First-principles data

CHGNet 0.3.0 (machine-learned potential) run on NiAlF₅ (C2/m), under biaxial strain of +0.8% in the (001) plane finished: volume = 12 Å³ per atom
GLLB-SC run on Ge2Bi2Te5 (Cm) finished: computed Eg^dir = 0.728 eV